Computed values

- zinc-blende CdSe [F-43m], (110) surface, 11.0 Å film: DFT-PBE electron affinity 4.48 eV; vs experiment: CdSe (hexagonal, P63mc): electron affinity 4.95 eV